Calculated properties

With r²SCAN, we obtain for an O atom (bonded to 2 Ga and 2 Zn; 3.07 Å from the defect) at an O vacancy holding two H (charge 0; as two H on metals; the missing O was bonded to 3 Zn; nearest metals Zn at 1.6 Å, Zn at 2.1 Å, Zn at 2.3 Å, Zn at 3.1 Å and In at 3.7 Å) in amorphous InGaZnO4 (cooled at 270 K/ps) (remark: not checked against measurements; a learned potential made the glass; with the core hole its sign may differ) an initial-state O 1s core-level binding energy shift relative to the O average in the defect-free film of -0.15 eV and an O 1s binding energy shift in the initial-state approximation, relative to the same atom without the defect of -0.11 eV.